Computed values

| Crystal | Space group | System | Functional | Remark | Result | lab value |
|---|---|---|---|---|---|---|
| rhombohedral CoFe | R$\bar{3}$m | - | DFT-LDA | - | net magnetic moment μ 1.56 μ_B/atom | CoFe (ordered CsCl type, Pm-3m): saturation moment per atom = 2.5 μB (298 K, atomically ordered, approximate value) |
| HfZrSiGeTe8 | - | sheet, -1% uniaxial strain along a shortest lattice vector | HSE06@PBE | - | E$_{vac}$ − E$_{VBM}$ 4.92 eV | - |
| trigonal TaNbCN | P3m1 | (0001) plane strained biaxially by +1.2% | DFT (PBE) | - | ε$_{⊥}$ (normal to the (0001) plane) -1.375 % | - |
| tetragonal PbCuH$_{4}$ | P4/mmm | - | DFT (PBE) | - | density 7.532 g cm⁻³; ⟨d$_{NN}$⟩ 1.859 Å; unit cell dimension a 3.153 Å; c lattice constant 6.094 Å; avg. NN distance at the Cu site (8 neighbors) 1.782 Å | - |
| VWSi4 | Cmmm | - | DFT (PBE) | doubtful: it includes the strain energy of another functional's geometry | formation energy -0.37 eV per atom | - |
| tetragonal BaTiGe | P4/nmm | (001) plane strained biaxially by +1.6% | DFT (PBE) | - | near-Fermi-level density of states (DOS, window half-width ≈ 0.2 eV) 1.402 states/eV per atom; strain energy 3.460 meV atom⁻¹; ⟨σ$_{∥}$⟩ (tension positive) 1.092 GPa | - |
| rhombohedral ordered ZnSe$_{0.875}$Te$_{0.125}$ | R3m | +1.5% strain applied along the [0001] axis | Stillinger-Weber (force field) | - | V/N 23.8 Å³/atom | - |
| tetragonal MnFePtNi$_{9}$ | P4mm | - | DFT (PBEsol) | - | unit cell dimension a 3.535 Å; c lattice constant 10.61 Å; density 10.45 g cm⁻³; ⟨d$_{NN}$⟩ 2.471 Å; min. Fe–1NN distance 2.453 Å; longest Fe bond length in the first coordination shell 2.500 Å | - |
| monoclinic SnGa$_{4}$Se$_{7}$ | Pc | +1% strain along [001], no Poisson relaxation | DFT (PBEsol) | doubtful | hole effective mass (harmonic mean over directions) 1.416 m0 | - |
| trigonal Cu$_{2}$ZnSnO$_{4}$ | P$\bar{3}$m1 | (0001) plane strained biaxially by +2.25% | DFT (PBEsol) | doubtful | near-Fermi-level density of states (DOS, window half-width ≈ 0.2 eV) 0.463 states/eV per atom | - |
| tetragonal Cu$_{2}$ZnGeTe$_{4}$ | I$\bar{4}$2m | +2.4% biaxial strain in (001), no Poisson relaxation | PET-OMat-S (machine-learned potential) | - | strain energy 9.953 meV atom⁻¹; ⟨σ$_{∥}$⟩ (tension positive) 2.242 GPa | - |
| 1T-molybdenum(IV) selenide | - | - | rev-vdW-DF2 | - | V/N 20.4 Å³/atom | - |
| orthorhombic ordered Ge$_{0.25}$Si$_{0.75}$ | Pmc2$_{1}$ | - | DFT-LDA | - | V/N 20.0 Å³/atom | - |
| hexagonal Zr$_{6}$BSn$_{2}$ | P$\bar{6}$2m | - | PET-OMat-S (machine-learned potential) | - | elastic tensor component C$_{44}$ 71.98 GPa | - |
| tetragonal Au$_{2}$MgSiS$_{4}$ | I$\bar{4}$2m | under an applied pressure of 4 GPa | DFT (PBEsol) | - | calculated band gap 0.64 eV | - |
| rhombohedral LaYAlGaO$_{6}$ | R3 | (0001) plane strained biaxially by -3% | r2SCAN meta-GGA | - | hole effective mass (harmonic mean over directions) 1.595 m0 | - |